Simulation summary

We ran rev-vdW-DF2 on the band of the Si-Si stretch of Si bonded to three Cl and Si (mixed with the symmetric Si-Cl stretch of Cl bonded to Si; one mode per cell) at the reacting site after the step SiHCl3(g) → SiCl3* + H* (at the two atoms of one dimer (bare Si and bare Si)) on adsorbate-free Si(001)-(2x1) (supercell cross-section 2.4 nm²) (remark: the product may have lower forms) and found that its harmonic frequency ω is 522 1/cm.
When a gain peak (mostly the umbrella of CH3 bonded to Si) in the infrared difference spectrum (after less before, reacting groups only, field normal to the surface, 20 cm-1 line width) of the step N-H* + SiMe3(NMe2) → N-SiMe3* + HNMe2 on α-cristobalite SiO2(101) with 4.9 NH2 per nm² (1.6 nm² cell) is calculated with r2SCAN+rVV10 (remark: such values missed their lab check in r2SCAN+rVV10; one of several forms of this termination; the product may have lower forms), the harmonic frequency ω is 1262 1/cm.